* La2PbSnO6 (R-3): MACE-MPA-0 (machine-learned potential) elastic constant C44 33.26 GPa, Poisson's ratio (Hill average) 0.304, longitudinal speed of sound in a polycrystal 4.391 km/s, transverse speed of sound in a polycrystal 2.332 km/s, elastic Debye temperature 303.5 K
* ordered Mg₀.₇₅Zn₀.₂₅O (P3m1): HSE06@PBE theoretical smallest direct gap 4.046 eV
* ordered Mg₀.₅Cd₀.₅HfO₃ (Pmn2₁): PBEsol mean electron effective mass 0.40 electron masses
* WSi2 (Fm-3m): rSCAN density of states within about 0.2 eV of the Fermi level 0.776 states/eV per atom, mean Fermi velocity 4.828 10⁵ m/s
* In3Au5O4 (C2/m): PBE volume 20 Å³ per atom
* intermetallic LiCu₃In₂ (P6₃/mmc): PW91 density of states within about 0.4 eV of the Fermi level 0.373 states/eV per atom
* TaP (tantalum phosphide) (P-6m2): revPBE density of states within about 0.2 eV of the Fermi level 0.142 states/eV per atom
* cobalt platinum nickel silicide Co₂PtNiSi₄ (Pm), -2.4% uniaxial strain parallel to [010]: SevenNet-l3i5 (machine-learned potential) volume 13 Å³ per atom
* Al4PAs3 (R3m): PBE formation energy -0.5 eV per atom
* CoNiGeSi (Pm), uniaxially strained by -2.4% along [100], zero transverse strain: MACE-MPA-0 (machine-learned potential) energy relative to the unstrained cell 7.184 meV/atom, uniaxial stress, positive in tension -7.901 GPa
* intermetallic PtCu₅Sn₆ (C2/m), +3% biaxial strain parallel to (001): PBEsol longest distance from Sn to its first shell of neighbours 2.820 Å, strain normal to the (001) plane -2.526 %
* CuCNTe (R3m): GW (G0W0 from PBE) theoretical smallest direct gap 2.379 eV